First-principles data

optB88-vdW on rev-vdW-DF2 geometries run on clean W(110), ordered monolayer of the thiol C10H5F17S (R-SH → RS* + ½ H2, R = 1H,1H,2H,2H-perfluorodecyl), 2.83 molecules/nm², 1 per cell (remark: not checked against measurements; noisy by about 0.05 eV) finished: work function of the bare surface = 5.08 eV
optB88-vdW on rev-vdW-DF2 geometries run on clean Cu(100), ordered monolayer of the phosphonic acid C10H6F17O3P (R-PO(OH)2 → RPO3H* + ½ H2, R = 1H,1H,2H,2H-perfluorodecyl), 3.16 molecules/nm², 1 per cell (remark: not checked against measurements; noisy by about 0.05 eV) finished: work function of the bare surface = 4.85 eV
optB88-vdW on rev-vdW-DF2 geometries run on pristine TiN(100), ordered monolayer of the phosphonic acid C4H11O3P (R-PO(OH)2 → RPO3* + H2, R = butyl), 3.2 molecules/nm², 2 per cell (remark: not checked against measurements; noisy by about 0.05 eV) finished: work function of the bare surface = 3.19 eV
optB88-vdW on rev-vdW-DF2 geometries run on clean Ru(0001), ordered monolayer of the phosphonic acid C12H27O3P (R-PO(OH)2 → RPO3* + H2, R = dodecyl), 3.17 molecules/nm², 1 per cell (remark: not checked against measurements; noisy by about 0.05 eV) finished: work function of the bare surface = 5.32 eV
optB88-vdW on rev-vdW-DF2 geometries run on clean Mo(110), ordered monolayer of the alkyne C8H6 (R-C≡CH → RCC* + ½ H2, R = phenyl), 3.58 molecules/nm², 1 per cell (remark: not checked against measurements; noisy by about 0.05 eV) finished: work function of the bare surface = 4.85 eV
rev-vdW-DF2 run on clean Au(111), ordered monolayer of the thiol C2H6S (R-SH → RS* + ½ H2, R = ethyl), 3.92 molecules/nm², 2 per cell (remark: not checked against measurements; without the herringbone reconstruction) finished: work function of the bare surface = 5.49 eV
optB88-vdW on rev-vdW-DF2 geometries run on bare Ag(111), ordered monolayer of the thiol C18H38S (R-SH → RS* + ½ H2, R = octadecyl), 4.63 molecules per nm², 1 per cell (remark: not checked against measurements; noisy by about 0.05 eV) finished: work function of the bare surface = 4.79 eV
optB88-vdW on rev-vdW-DF2 geometries run on bare Ir(111), ordered monolayer of the thiol C8H18S (R-SH → RS* + ½ H2, R = octyl), 4.49 molecules per nm², 2 per cell (remark: not checked against measurements; noisy by about 0.05 eV) finished: work function of the bare surface = 5.77 eV